Simulation summary

BaLa₄S₅ [C2/m] / r²SCAN+rVV10 / average QTAIM atomic volume of Ba: 25.8 Å³ / average QTAIM atomic volume of La: 22.9 Å³ / average QTAIM atomic volume of S: 29.2 Å³